First-principles data

tetragonal Mn5SiB2 [No. 140], (102) surface | r²SCAN | surface energy γ: 2.27 J/m2
wolframite-type manganese molybdate | HSE | calculated direct gap E_g^dir: 2.36 eV